[r2SCAN] NaNiSe [P4/nmm, tetragonal]: visible light transmittance of a film 200 nm thick = 0.0 %
[r2SCAN] AgO [C2/m]: visible light transmittance of a film 200 nm thick = 0.0 %